Compound; Symmetry; Theory; Result
ZrMg2S4; P4_122; r2SCAN; "single-crystal elastic constant C11 114 GPa; single-crystal elastic constant C12 39.3 GPa; single-crystal elastic constant C13 60.4 GPa; single-crystal elastic constant C33 90.8 GPa; single-crystal elastic constant C44 38.0 GPa; single-crystal elastic constant C66 16.5 GPa"
Ag2ZrF6; P42/mnm; r2SCAN; r²SCAN bandgap excluding SOC 2.82 eV
RhAcRbO3; C2/m; HSE06; "magnitude of the largest Rh magnetic moment within atomic spheres 0.60 μB; magnitude of the largest O magnetic moment within atomic spheres 0.25 μB"
Sn2CoO5; Cmcm; r²SCAN+U; "dNN(Co–O) 1.97 Å; dNN(Sn–O) 2.00 Å"